DFT results

Li2MnCr2F10 [No. 102] / r²SCAN+U / enthalpy of formation: -3.08 eV per atom
Rb2NiPdF6 [No. 123] / r²SCAN+U / net magnetic moment μ: 0.00 Bohr magnetons per atom